Crystal	Theory	Remark	Bond strength (BDE, 0 K) [eV]
F atom loss from gaseous InF$_{3}$(C$_{2}$H$_{4}$) to form InF$_{2}$(C$_{2}$H$_{4}$)	B2GP-PLYP-D3(BJ)//ωB97X-D3(BJ)	not checked against measurements	4.63